Relaxed structures from a DFT study of Ge on Si's site at the C core of the basal 90° Shockley partial in SiC (P63mc)

They can include metastable forms and reference structures, such as a clean host or a free molecule. Learned potentials proposed many of the starting structures, and made any amorphous part.

The defect in the dipole's cell (C448GeSi447, charge +2), relaxed in r2SCAN:
896
Lattice="19.5304 -20.1947 -1.4829 17.7455 20.1947 1.5496 0 0 12.3107" pbc="T T T"
C 7.006 -2.982 -0.085
Si 5.328 -2.254 -0.104
C 19.096 -17.969 -0.034
Si 20.9 -17.344 -0.035
C 20.981 -15.451 -0.011
C 15.687 -15.422 -0.013
Si 17.465 -14.797 -0.008
Si 22.776 -14.827 -0.004
C 17.499 -12.906 0.013
C 22.813 -12.922 0.022
Si 15.738 -12.271 0.015
Si 21.042 -12.286 0.021
Si 26.388 -12.317 0.045
C 10.429 -10.413 0.025
C 15.736 -10.394 0.034
C 21.052 -10.391 0.04
Si 13.964 -9.774 0.034
Si 19.273 -9.759 0.041
Si 24.618 -9.753 0.049
C 8.647 -7.95 0.006
Si 10.42 -7.353 0.039
C 31.808 -5.316 0.027
Si 6.931 -4.853 -0.033
Si 28.177 -4.595 0.035
C 33.724 -2.81 -0.006
C 28.168 -2.614 0.001
Si 31.958 -2.16 -0.02
C 26.398 -10.398 0.051
C 13.942 -7.898 0.052
C 19.251 -7.863 0.06
C 24.615 -7.833 0.064
C 29.972 -7.828 0.051
Si 15.697 -7.257 0.06
Si 21.022 -7.233 0.066
Si 26.397 -7.188 0.065
C 10.411 -5.506 0.063
C 15.647 -5.375 0.085
C 20.971 -5.339 0.086
C 26.383 -5.262 0.079
Si 12.138 -4.817 0.085
Si 17.394 -4.728 0.09
Si 22.739 -4.699 0.093
C 12.083 -2.932 0.134
C 17.285 -2.835 0.113
C 22.63 -2.8 0.122
Si 15.488 -2.22 0.123
Si 20.799 -2.191 0.116
Si 26.238 -2.099 0.129
C 15.276 -0.333 0.146
C 20.596 -0.304 0.134
Si 18.779 0.325 0.126
Si 10.315 -2.412 0.155
Si 13.45 0.28 0.19
Si 24.051 0.381 0.186
C 25.882 -0.224 0.299
C 9.865 -0.585 0.422
C 8.298 -0.566 1.094
C 29.58 -0.2 1.307
C 4.431 -2.875 1.448
Si 7.883 -2.395 1.442
C 2.922 -0.318 1.412
Si 4.755 0.292 1.364
Si 31.41 0.401 1.435
C 4.935 2.183 1.429
Si 6.778 2.767 1.438
Si 18.245 -17.328 1.508
C 23.655 -15.472 1.531
C 18.326 -15.44 1.528
Si 14.836 -14.769 1.529
Si 20.111 -14.81 1.532
Si 7.766 -7.348 1.538
C 7.777 -5.494 1.521
C 30.988 -2.759 1.532
Si 2.708 -2.214 1.451
Si 34.661 -2.189 1.527
Si 29.198 -2.076 1.503
C 34.861 -0.292 1.493
Si 36.678 0.336 1.502
C 31.582 2.28 1.503
Si 33.364 2.891 1.514
Si 28.17 3.032 1.529
C 6.819 4.676 1.494
C 28.181 4.87 1.543
Si 29.951 5.46 1.541
Si 10.43 10.433 1.543
C 15.798 12.311 1.53
C 21.098 12.284 1.534
Si 17.583 12.932 1.527
Si 22.87 12.888 1.535
Si 12.24 12.969 1.528
C 17.639 14.826 1.506
C 22.905 14.764 1.511
Si 14.096 15.482 1.503
Si 19.432 15.452 1.501
C 19.546 17.35 1.469
Si 17.804 17.995 1.471
C 14.857 -12.891 1.55
C 20.15 -12.913 1.555
C 25.487 -12.946 1.577
Si 13.093 -12.265 1.552
Si 18.384 -12.28 1.556
Si 23.712 -12.297 1.567
C 13.088 -10.403 1.569
C 18.388 -10.393 1.575
C 23.724 -10.391 1.583
Si 11.314 -9.801 1.567
Si 16.614 -9.762 1.577
Si 21.942 -9.757 1.583
Si 27.29 -9.753 1.594
C 11.302 -7.943 1.578
C 16.589 -7.874 1.597
C 21.928 -7.851 1.601
C 27.295 -7.823 1.6
Si 13.054 -7.294 1.593
Si 18.353 -7.243 1.602
Si 23.706 -7.216 1.606
Si 29.078 -7.182 1.589
C 13.02 -5.421 1.621
C 18.298 -5.354 1.625
C 23.667 -5.312 1.626
C 29.09 -5.242 1.576
Si 9.54 -4.916 1.604
Si 14.756 -4.754 1.629
Si 20.056 -4.716 1.63
Si 25.445 -4.657 1.629
Si 30.92 -4.669 1.563
C 10.51 2.161 1.64
C 15.946 2.202 1.649
C 21.258 2.23 1.644
C 26.44 2.388 1.637
Si 12.313 2.788 1.643
Si 17.705 2.839 1.638
Si 22.988 2.885 1.643
C 12.245 4.686 1.603
C 17.619 4.727 1.61
C 22.926 4.762 1.609
Si 8.626 5.291 1.56
Si 14.026 5.338 1.602
Si 19.381 5.368 1.606
Si 24.664 5.437 1.595
C 8.635 7.221 1.554
C 13.996 7.244 1.578
C 19.342 7.259 1.582
C 24.646 7.302 1.577
C 29.955 7.323 1.56
Si 12.206 7.864 1.569
Si 17.559 7.881 1.578
Si 22.869 7.898 1.579
Si 28.181 7.929 1.564
C 12.207 9.779 1.55
C 17.551 9.772 1.557
C 22.857 9.767 1.562
Si 15.776 10.407 1.551
Si 21.088 10.399 1.556
Si 26.397 10.384 1.566
C 9.554 -3.085 1.67
C 14.663 -2.865 1.661
C 19.943 -2.821 1.653
C 25.361 -2.749 1.665
Si 12.881 -2.27 1.681
Si 18.131 -2.203 1.654
Si 23.494 -2.167 1.665
C 17.936 -0.316 1.667
C 23.245 -0.282 1.714
Si 16.118 0.31 1.681
Si 21.426 0.342 1.677
C 12.661 -0.396 1.758
Ge 10.727 0.197 1.915
Si 26.606 0.553 1.866
Si 7.489 0.203 2.75
Si 28.851 0.562 2.822
C 5.614 -0.361 2.875
C 19.096 -17.969 3.044
Si 20.9 -17.344 3.043
Si 6.931 -4.854 3.046
C 7.004 -2.983 2.994
Si 5.328 -2.255 2.975
C 32.21 -0.266 2.986
Si 2.068 0.322 2.959
Si 34.03 0.356 3.027
C 7.686 2.104 2.968
C 2.235 2.213 2.982
C 29.009 2.395 3.046
Si 4.055 2.826 2.976
Si 30.772 2.957 3.048
Si 5.93 5.331 3.034
C 14.971 14.842 3.045
C 20.285 14.808 3.045
Si 22.067 15.422 3.041
Si 16.775 15.464 3.041
C 16.885 17.365 3.015
C 20.981 -15.451 3.067
C 15.687 -15.422 3.064
Si 17.465 -14.797 3.07
Si 22.776 -14.828 3.073
C 17.499 -12.906 3.091
C 22.813 -12.922 3.1
Si 15.738 -12.271 3.093
Si 21.042 -12.287 3.098
Si 26.388 -12.317 3.123
C 10.429 -10.413 3.102
C 15.736 -10.394 3.111
C 21.052 -10.391 3.117
C 26.398 -10.398 3.129
Si 13.964 -9.774 3.112
Si 19.273 -9.759 3.119
Si 24.618 -9.753 3.126
C 8.647 -7.95 3.083
C 13.942 -7.898 3.13
C 19.251 -7.863 3.138
C 24.615 -7.833 3.141
C 29.972 -7.828 3.129
Si 10.419 -7.354 3.116
Si 15.697 -7.257 3.139
Si 21.022 -7.233 3.143
Si 26.397 -7.188 3.143
C 10.41 -5.507 3.141
C 31.808 -5.316 3.105
Si 28.177 -4.595 3.113
C 33.724 -2.81 3.071
C 28.168 -2.614 3.079
Si 31.958 -2.16 3.058
C 34.198 2.241 3.051
Si 9.542 2.71 3.141
C 9.525 4.638 3.121
C 14.94 4.712 3.147
C 20.281 4.738 3.15
C 25.551 4.833 3.135
C 30.812 4.82 3.074
Si 11.322 5.301 3.132
Si 16.712 5.355 3.144
Si 22.031 5.387 3.144
Si 27.303 5.475 3.092
C 11.311 7.223 3.11
C 16.674 7.253 3.12
C 21.998 7.269 3.121
C 27.297 7.329 3.101
Si 9.53 7.864 3.095
Si 14.886 7.874 3.114
Si 20.22 7.886 3.118
Si 25.521 7.918 3.112
C 9.537 9.788 3.083
C 14.883 9.774 3.093
C 20.208 9.768 3.098
C 25.511 9.775 3.106
Si 13.105 10.415 3.087
Si 18.437 10.405 3.092
Si 23.737 10.389 3.099
C 13.125 12.329 3.07
C 18.455 12.301 3.07
C 23.738 12.26 3.079
Si 14.919 12.943 3.066
Si 20.232 12.919 3.068
C 15.647 -5.375 3.164
C 20.971 -5.339 3.164
C 26.383 -5.262 3.157
Si 12.137 -4.817 3.163
Si 17.394 -4.728 3.168
Si 22.739 -4.699 3.171
C 12.081 -2.93 3.211
C 17.285 -2.835 3.192
C 22.63 -2.8 3.199
Si 10.31 -2.419 3.247
Si 15.488 -2.219 3.203
Si 20.799 -2.191 3.195
Si 26.239 -2.099 3.206
C 15.278 -0.333 3.234
C 20.596 -0.304 3.213
Si 18.779 0.325 3.205
C 13.25 2.172 3.196
C 18.614 2.215 3.182
C 23.875 2.263 3.188
Si 15.024 2.82 3.182
Si 20.36 2.855 3.178
Si 25.572 2.979 3.173
Si 13.453 0.28 3.278
Si 24.051 0.381 3.264
C 25.882 -0.224 3.377
C 9.862 -0.608 3.599
C 8.295 -0.567 4.189
C 29.579 -0.2 4.384
Si 4.755 0.292 4.443
C 4.43 -2.876 4.526
Si 7.879 -2.4 4.525
Si 2.707 -2.214 4.529
C 2.922 -0.318 4.49
Si 31.41 0.402 4.513
C 4.935 2.183 4.507
Si 6.778 2.766 4.516
C 19.546 17.35 4.547
Si 17.804 17.995 4.548
C 17.994 19.892 4.523
Si 18.245 -17.329 4.585
C 23.654 -15.472 4.608
C 18.326 -15.44 4.605
Si 14.836 -14.769 4.607
Si 20.111 -14.81 4.609
C 14.857 -12.891 4.628
C 20.15 -12.913 4.632
Si 13.093 -12.265 4.63
Si 18.384 -12.28 4.634
Si 23.712 -12.298 4.644
C 13.088 -10.403 4.646
Si 11.314 -9.802 4.644
Si 7.764 -7.35 4.616
C 7.774 -5.498 4.6
Si 30.92 -4.669 4.641
C 30.988 -2.759 4.609
Si 34.661 -2.189 4.604
Si 29.198 -2.076 4.581
C 34.861 -0.292 4.57
Si 36.678 0.336 4.58
C 31.581 2.28 4.58
Si 33.364 2.891 4.592
Si 28.17 3.032 4.606
C 6.819 4.676 4.572
C 28.181 4.87 4.62
Si 8.625 5.291 4.64
Si 29.951 5.46 4.618
C 8.635 7.222 4.633
C 29.955 7.323 4.638
Si 12.205 7.863 4.647
Si 28.182 7.929 4.641
C 12.207 9.778 4.628
C 17.551 9.772 4.634
C 22.857 9.767 4.64
Si 10.43 10.433 4.621
Si 15.776 10.407 4.629
Si 21.088 10.399 4.633
Si 26.397 10.384 4.644
C 15.798 12.311 4.608
C 21.098 12.284 4.612
Si 17.583 12.932 4.605
Si 22.869 12.888 4.613
Si 12.24 12.969 4.606
C 17.639 14.826 4.583
C 22.904 14.763 4.589
Si 14.096 15.482 4.581
Si 19.432 15.452 4.578
C 25.487 -12.947 4.654
C 18.388 -10.393 4.653
C 23.724 -10.391 4.661
Si 16.614 -9.762 4.654
Si 21.942 -9.757 4.661
Si 27.291 -9.754 4.671
C 11.302 -7.943 4.655
C 16.589 -7.874 4.675
C 21.928 -7.852 4.679
C 27.295 -7.823 4.678
Si 13.054 -7.294 4.671
Si 18.353 -7.242 4.68
Si 23.706 -7.216 4.684
Si 29.079 -7.182 4.667
C 13.019 -5.421 4.697
C 18.298 -5.354 4.703
C 23.667 -5.312 4.703
C 29.09 -5.242 4.654
Si 9.537 -4.923 4.684
Si 14.753 -4.75 4.706
Si 20.055 -4.716 4.708
Si 25.446 -4.657 4.706
C 14.654 -2.858 4.738
C 19.943 -2.821 4.731
C 25.361 -2.749 4.742
Si 18.131 -2.202 4.733
Si 23.494 -2.167 4.743
C 17.937 -0.316 4.747
C 10.512 2.086 4.723
C 15.945 2.203 4.727
C 21.258 2.23 4.722
C 26.44 2.388 4.714
Si 12.307 2.769 4.722
Si 17.705 2.84 4.716
Si 22.988 2.885 4.72
C 12.239 4.673 4.68
C 17.62 4.727 4.688
C 22.926 4.763 4.687
Si 14.022 5.332 4.68
Si 19.381 5.368 4.684
Si 24.664 5.437 4.673
C 13.993 7.24 4.655
C 19.342 7.259 4.66
C 24.646 7.302 4.655
Si 17.559 7.881 4.656
Si 22.869 7.898 4.656
C 9.546 -3.098 4.754
Si 12.867 -2.259 4.758
C 12.583 -0.375 4.837
C 23.246 -0.282 4.791
Si 16.119 0.311 4.762
Si 21.427 0.342 4.755
Si 26.606 0.553 4.943
Si 10.707 0.187 4.987
Si 7.486 0.203 5.828
Si 28.852 0.562 5.901
C 5.612 -0.361 5.955
Si 2.068 0.322 6.037
C 7.683 2.103 6.045
C 19.096 -17.969 6.121
Si 20.9 -17.344 6.12
C 20.981 -15.451 6.144
C 15.687 -15.422 6.142
Si 17.465 -14.797 6.147
Si 6.93 -4.854 6.125
C 7.002 -2.983 6.076
C 33.724 -2.81 6.149
Si 5.326 -2.255 6.054
Si 31.958 -2.16 6.136
C 32.21 -0.266 6.063
Si 34.03 0.356 6.105
C 2.235 2.213 6.059
C 34.198 2.241 6.128
C 29.009 2.395 6.124
Si 4.054 2.826 6.054
Si 30.772 2.957 6.126
Si 5.929 5.331 6.111
C 13.125 12.329 6.147
C 18.455 12.3 6.148
Si 14.919 12.943 6.143
Si 20.232 12.919 6.146
C 14.971 14.842 6.123
C 20.285 14.808 6.122
Si 22.067 15.422 6.119
Si 16.775 15.464 6.118
C 16.885 17.365 6.093
Si 22.776 -14.827 6.151
C 17.499 -12.906 6.169
C 22.813 -12.922 6.177
Si 15.738 -12.271 6.17
Si 21.042 -12.286 6.176
Si 26.388 -12.318 6.2
C 10.429 -10.413 6.18
C 15.736 -10.394 6.189
C 21.052 -10.391 6.195
C 26.398 -10.399 6.206
Si 13.964 -9.774 6.189
Si 19.273 -9.759 6.196
Si 24.618 -9.753 6.204
C 8.647 -7.951 6.161
C 13.942 -7.898 6.207
C 19.251 -7.863 6.216
C 24.615 -7.834 6.219
C 29.972 -7.828 6.206
Si 10.42 -7.355 6.195
Si 15.697 -7.256 6.216
Si 21.023 -7.233 6.221
Si 26.398 -7.188 6.22
C 10.412 -5.509 6.22
C 15.646 -5.373 6.241
C 20.971 -5.339 6.242
C 26.383 -5.262 6.234
C 31.808 -5.316 6.183
Si 12.138 -4.817 6.24
Si 17.393 -4.727 6.246
Si 22.739 -4.699 6.248
Si 28.177 -4.595 6.191
C 28.168 -2.614 6.156
Si 9.544 2.692 6.216
C 9.528 4.626 6.195
C 14.939 4.71 6.225
C 20.281 4.738 6.227
C 25.551 4.833 6.213
C 30.812 4.82 6.152
Si 11.321 5.295 6.21
Si 16.711 5.354 6.221
Si 22.031 5.387 6.221
Si 27.303 5.475 6.17
C 11.311 7.22 6.187
C 16.673 7.252 6.197
C 21.998 7.269 6.199
C 27.297 7.329 6.178
Si 9.531 7.863 6.172
Si 14.885 7.872 6.192
Si 20.22 7.886 6.196
Si 25.521 7.918 6.19
C 9.537 9.787 6.16
C 14.882 9.773 6.171
C 20.208 9.768 6.176
C 25.511 9.775 6.184
Si 13.105 10.414 6.164
Si 18.437 10.405 6.17
Si 23.736 10.388 6.176
C 23.737 12.259 6.157
C 12.082 -2.931 6.287
C 17.282 -2.834 6.269
C 22.63 -2.8 6.277
Si 10.316 -2.409 6.314
Si 15.483 -2.218 6.279
Si 20.799 -2.191 6.272
Si 26.239 -2.099 6.284
C 15.264 -0.333 6.306
C 20.596 -0.304 6.291
Si 18.779 0.325 6.283
Si 24.051 0.381 6.341
C 13.249 2.171 6.275
C 18.614 2.216 6.26
C 23.875 2.263 6.265
Si 15.023 2.819 6.26
Si 20.36 2.855 6.255
Si 25.572 2.979 6.251
Si 13.432 0.28 6.352
C 25.883 -0.224 6.455
C 9.892 -0.574 6.618
C 8.304 -0.56 7.26
C 29.579 -0.2 7.462
Si 4.754 0.292 7.521
C 4.429 -2.876 7.604
Si 7.886 -2.393 7.599
Si 2.707 -2.214 7.607
C 2.921 -0.318 7.568
C 34.861 -0.292 7.648
Si 31.41 0.401 7.591
C 4.934 2.183 7.584
Si 6.777 2.767 7.593
C 6.819 4.675 7.649
C 19.546 17.35 7.625
Si 17.804 17.995 7.626
C 17.994 19.892 7.6
Si 18.245 -17.329 7.663
C 23.654 -15.472 7.686
C 18.326 -15.44 7.683
Si 14.836 -14.769 7.685
Si 20.111 -14.81 7.687
C 14.857 -12.891 7.706
C 20.15 -12.913 7.71
C 25.487 -12.947 7.732
Si 13.094 -12.265 7.707
Si 18.384 -12.28 7.711
Si 23.712 -12.298 7.722
C 13.089 -10.403 7.724
C 18.388 -10.393 7.731
C 23.724 -10.391 7.738
Si 11.314 -9.802 7.722
Si 16.614 -9.762 7.732
Si 21.942 -9.757 7.738
Si 27.291 -9.754 7.749
C 11.303 -7.944 7.733
Si 7.766 -7.349 7.694
Si 13.054 -7.294 7.748
Si 29.079 -7.182 7.744
C 7.777 -5.495 7.677
C 29.09 -5.242 7.731
Si 30.92 -4.669 7.719
C 30.988 -2.759 7.687
Si 34.661 -2.189 7.682
Si 29.198 -2.076 7.659
Si 36.677 0.336 7.657
C 31.581 2.28 7.658
Si 33.364 2.891 7.669
Si 28.17 3.032 7.684
C 28.182 4.87 7.698
Si 8.627 5.286 7.715
Si 29.951 5.46 7.696
C 8.636 7.218 7.71
C 13.993 7.239 7.733
C 19.342 7.258 7.738
C 24.646 7.302 7.733
C 29.955 7.323 7.715
Si 12.205 7.862 7.724
Si 17.559 7.881 7.733
Si 22.869 7.898 7.734
Si 28.182 7.929 7.719
C 12.207 9.777 7.705
C 17.551 9.772 7.712
C 22.857 9.767 7.718
Si 10.43 10.433 7.698
Si 15.776 10.407 7.706
Si 21.088 10.398 7.711
Si 26.397 10.384 7.721
C 15.798 12.311 7.685
C 21.098 12.284 7.689
Si 17.583 12.931 7.683
Si 22.869 12.888 7.691
Si 12.24 12.969 7.683
C 17.639 14.826 7.661
C 22.904 14.763 7.667
Si 14.095 15.482 7.658
Si 19.431 15.452 7.656
C 16.589 -7.873 7.752
C 21.928 -7.852 7.757
C 27.295 -7.823 7.756
Si 18.353 -7.242 7.758
Si 23.706 -7.216 7.761
C 13.019 -5.422 7.775
C 18.297 -5.354 7.78
C 23.667 -5.312 7.781
Si 9.54 -4.917 7.759
Si 14.752 -4.75 7.784
Si 20.055 -4.716 7.785
Si 25.446 -4.657 7.784
C 9.554 -3.088 7.825
C 14.653 -2.858 7.816
C 19.942 -2.821 7.808
C 25.361 -2.749 7.82
Si 12.867 -2.259 7.837
Si 18.129 -2.202 7.809
Si 23.495 -2.167 7.82
C 17.933 -0.316 7.823
Si 16.112 0.31 7.836
Si 21.427 0.342 7.832
C 10.511 2.085 7.803
C 15.944 2.202 7.804
C 21.259 2.23 7.799
C 26.44 2.388 7.792
Si 12.306 2.769 7.801
Si 17.705 2.839 7.794
Si 22.988 2.885 7.798
C 12.239 4.672 7.758
C 17.619 4.727 7.765
C 22.926 4.762 7.764
Si 14.022 5.331 7.758
Si 19.38 5.368 7.761
Si 24.665 5.437 7.75
C 12.581 -0.376 7.918
C 23.247 -0.282 7.869
Si 26.606 0.553 8.022
Si 10.705 0.186 8.052
Si 7.488 0.206 8.902
C 5.613 -0.36 9.031
Si 28.852 0.562 8.979
Si 5.328 -2.254 9.13
C 32.21 -0.266 9.141
Si 2.067 0.322 9.114
C 7.683 2.104 9.122
C 2.235 2.213 9.137
Si 4.054 2.826 9.131
C 19.096 -17.969 9.199
Si 20.9 -17.344 9.198
C 20.981 -15.451 9.222
C 15.687 -15.422 9.22
Si 17.465 -14.797 9.225
Si 22.776 -14.827 9.229
C 17.499 -12.906 9.246
Si 15.738 -12.271 9.248
C 8.648 -7.951 9.239
Si 6.932 -4.852 9.201
C 7.006 -2.98 9.15
C 33.724 -2.81 9.227
C 28.168 -2.614 9.234
Si 31.958 -2.16 9.213
Si 34.03 0.356 9.183
C 34.198 2.241 9.206
C 29.009 2.395 9.202
Si 30.772 2.957 9.204
C 30.812 4.82 9.23
Si 5.929 5.331 9.189
Si 27.303 5.475 9.248
Si 9.531 7.863 9.249
C 9.537 9.787 9.237
C 14.882 9.773 9.248
Si 13.105 10.414 9.242
Si 18.437 10.405 9.247
C 13.125 12.329 9.225
C 18.455 12.3 9.225
C 23.738 12.26 9.235
Si 14.919 12.943 9.221
Si 20.232 12.919 9.224
C 14.971 14.842 9.201
C 20.284 14.808 9.2
Si 22.066 15.422 9.197
Si 16.775 15.464 9.196
C 16.885 17.365 9.17
C 22.813 -12.922 9.255
Si 21.042 -12.286 9.254
Si 26.388 -12.317 9.278
C 10.429 -10.413 9.258
C 15.736 -10.394 9.267
C 21.052 -10.391 9.273
C 26.398 -10.398 9.284
Si 13.964 -9.774 9.267
Si 19.273 -9.759 9.274
Si 24.618 -9.753 9.282
C 13.942 -7.898 9.285
C 19.251 -7.863 9.293
C 24.615 -7.833 9.297
C 29.972 -7.828 9.284
Si 10.42 -7.354 9.271
Si 15.697 -7.256 9.294
Si 21.022 -7.233 9.299
Si 26.398 -7.188 9.298
C 10.412 -5.508 9.295
C 15.646 -5.373 9.318
C 20.971 -5.339 9.319
C 26.383 -5.262 9.312
C 31.808 -5.316 9.26
Si 12.138 -4.816 9.318
Si 17.393 -4.727 9.323
Si 22.739 -4.699 9.326
Si 28.177 -4.595 9.268
C 17.282 -2.834 9.347
Si 20.799 -2.191 9.349
C 18.614 2.216 9.337
C 23.875 2.263 9.343
Si 9.544 2.693 9.293
Si 15.023 2.819 9.338
Si 20.36 2.855 9.333
Si 25.572 2.979 9.329
C 9.528 4.627 9.273
C 14.939 4.71 9.303
C 20.281 4.738 9.305
C 25.551 4.833 9.29
Si 11.321 5.296 9.287
Si 16.711 5.354 9.299
Si 22.031 5.387 9.299
C 11.311 7.22 9.265
C 16.673 7.252 9.275
C 21.998 7.269 9.276
C 27.297 7.329 9.256
Si 14.885 7.872 9.269
Si 20.22 7.886 9.273
Si 25.521 7.918 9.268
C 20.208 9.768 9.253
C 25.511 9.774 9.261
Si 23.737 10.389 9.254
C 12.083 -2.932 9.366
C 22.63 -2.8 9.355
Si 10.318 -2.408 9.391
Si 15.483 -2.218 9.357
Si 26.239 -2.099 9.362
C 15.263 -0.333 9.384
C 20.596 -0.304 9.367
Si 13.43 0.28 9.431
Si 18.779 0.325 9.359
Si 24.051 0.381 9.419
C 13.25 2.172 9.353
C 25.883 -0.224 9.532
C 9.894 -0.574 9.685
C 8.303 -0.56 10.333
C 29.58 -0.2 10.54
C 2.921 -0.318 10.644
Si 4.753 0.293 10.597
Si 18.245 -17.328 10.741
C 4.43 -2.875 10.681
Si 7.887 -2.393 10.675
Si 2.707 -2.214 10.684
Si 29.198 -2.076 10.737
C 34.861 -0.292 10.726
Si 36.677 0.336 10.735
Si 31.41 0.401 10.669
C 4.934 2.183 10.662
C 31.582 2.28 10.736
Si 6.777 2.768 10.67
Si 33.364 2.891 10.747
C 6.819 4.677 10.726
C 17.639 14.826 10.739
C 22.905 14.764 10.744
Si 14.095 15.482 10.736
Si 19.431 15.452 10.734
C 19.546 17.35 10.703
Si 17.804 17.995 10.704
C 17.993 19.892 10.678
C 23.655 -15.472 10.764
C 18.326 -15.44 10.761
Si 14.836 -14.769 10.762
Si 20.111 -14.81 10.765
C 14.857 -12.891 10.783
C 20.15 -12.913 10.788
C 25.487 -12.946 10.809
Si 13.093 -12.265 10.785
Si 18.384 -12.28 10.789
Si 23.712 -12.297 10.8
C 13.088 -10.403 10.802
C 18.388 -10.393 10.808
C 23.724 -10.391 10.816
Si 11.314 -9.801 10.8
Si 16.614 -9.762 10.809
Si 21.942 -9.757 10.816
Si 27.291 -9.753 10.826
C 11.302 -7.943 10.811
C 16.589 -7.874 10.829
C 21.928 -7.851 10.834
C 27.295 -7.823 10.833
Si 7.765 -7.349 10.771
Si 13.054 -7.294 10.826
Si 18.353 -7.242 10.835
Si 23.706 -7.216 10.839
Si 29.079 -7.182 10.822
C 7.777 -5.495 10.754
C 29.09 -5.242 10.809
Si 9.54 -4.919 10.835
Si 30.92 -4.669 10.796
C 30.988 -2.759 10.765
Si 34.661 -2.189 10.76
Si 28.17 3.032 10.762
C 12.239 4.674 10.836
C 17.62 4.727 10.843
C 22.926 4.762 10.842
C 28.181 4.87 10.776
Si 8.625 5.291 10.791
Si 14.023 5.332 10.835
Si 19.381 5.368 10.839
Si 24.664 5.437 10.828
Si 29.951 5.46 10.774
C 8.635 7.221 10.786
C 13.994 7.24 10.811
C 19.342 7.259 10.815
C 24.646 7.302 10.81
C 29.955 7.323 10.793
Si 12.205 7.863 10.801
Si 17.559 7.881 10.811
Si 22.869 7.898 10.812
Si 28.182 7.929 10.797
C 12.207 9.778 10.783
C 17.551 9.772 10.79
C 22.857 9.767 10.795
Si 10.43 10.433 10.776
Si 15.776 10.407 10.783
Si 21.088 10.399 10.789
Si 26.397 10.384 10.799
C 15.798 12.311 10.763
C 21.098 12.284 10.767
Si 17.583 12.932 10.76
Si 22.87 12.888 10.768
Si 12.24 12.969 10.761
C 13.02 -5.422 10.853
C 18.298 -5.354 10.857
C 23.667 -5.312 10.859
Si 14.753 -4.75 10.862
Si 20.055 -4.716 10.863
Si 25.446 -4.657 10.862
C 9.554 -3.091 10.898
C 14.654 -2.858 10.894
C 19.942 -2.821 10.886
C 25.361 -2.749 10.898
Si 12.867 -2.258 10.915
Si 18.131 -2.202 10.886
Si 23.494 -2.167 10.898
C 17.936 -0.316 10.898
C 23.246 -0.282 10.946
Si 16.118 0.31 10.911
Si 21.427 0.342 10.91
C 10.511 2.088 10.88
C 15.946 2.203 10.881
C 21.258 2.23 10.877
C 26.44 2.388 10.87
Si 12.306 2.77 10.879
Si 17.705 2.839 10.871
Si 22.988 2.885 10.876
C 12.579 -0.375 10.998
Si 10.698 0.188 11.123
Si 26.607 0.553 11.1
Si 7.485 0.207 11.978
C 5.611 -0.36 12.107
Si 28.851 0.562 12.056
C 32.21 -0.266 12.219
Si 2.068 0.322 12.192
C 7.684 2.106 12.199
C 2.235 2.213 12.215
Si 4.055 2.826 12.209
C 16.885 17.365 12.248
Si 34.03 0.356 12.26
C 34.199 2.241 12.284
C 29.009 2.395 12.28
Si 30.772 2.956 12.281
C 9.526 4.637 12.347
C 30.812 4.82 12.307
Si 5.93 5.331 12.267
Si 27.303 5.475 12.325
C 11.311 7.223 12.342
C 27.297 7.329 12.334
Si 9.53 7.864 12.326
Si 14.886 7.874 12.346
Si 25.521 7.918 12.346
C 9.537 9.788 12.315
C 14.883 9.774 12.325
C 20.208 9.768 12.331
C 25.511 9.775 12.339
Si 13.105 10.415 12.319
Si 18.437 10.405 12.325
Si 23.737 10.389 12.332
C 13.125 12.329 12.302
C 18.455 12.301 12.303
C 23.738 12.26 12.312
Si 14.919 12.943 12.298
Si 20.232 12.919 12.301
C 14.971 14.842 12.278
C 20.285 14.808 12.278
Si 22.067 15.422 12.274
Si 16.775 15.464 12.274
C 13.251 2.172 12.431
C 18.614 2.215 12.414
C 23.875 2.263 12.421
Si 9.542 2.709 12.363
Si 15.024 2.82 12.415
Si 20.36 2.855 12.411
Si 25.572 2.979 12.407
C 14.94 4.712 12.381
C 20.281 4.738 12.382
C 25.551 4.833 12.368
Si 11.322 5.301 12.364
Si 16.712 5.355 12.376
Si 22.031 5.387 12.377
C 16.674 7.253 12.353
C 21.998 7.269 12.354
Si 20.22 7.886 12.351
C 17.994 19.892 13.756
